r²SCAN shifted to the HSE06 gap predicts that monoclinic Cr1 Li4 S8 Ti3 in Cm has a long-wavelength refractive index of 2.98, an electronic contribution to the dielectric constant of 8.88, an index of refraction at 589 nm of 3.96, a static electronic birefringence of 0.670, an optical anisotropy Δn (589 nm) of 1.826 and an absorption threshold for vertical transitions at α = 1 μm⁻¹ of 1.66 eV.